Simulation summary

Ir Σ11(113) GB + P_Ir at the loose site
functional: PET-MAD (a learned potential)
segregation energy per defect: -0.941 eV
grain boundary energy per unit area: -0.771 J m-2
excess volume ΔV/A: 1.28 Å